{"compound": "α-cristobalite SiO2(101) with 4.9 single silanols per nm²", "system": "reaction O-Ta(NMe2)4* + NH2 → O-Ta(NMe2)3(NMeCH2)* + NH3 (hydrogen abstraction by a radical; following O-H* + Ta(NMe2)5 → O-Ta(NMe2)4* + HNMe2; the grafted Ta is bonded to one O of the surface), 1.63 nm² cell", "method": "r2SCAN+rVV10", "remark": "charges from the smooth valence density", "Bader charge of the reacting C atom at the transition state [e]": 0.46, "Bader charge of the reacting H atom at the transition state [e]": 0.14, "Bader charge of the reacting N atom at the transition state [e]": -0.96}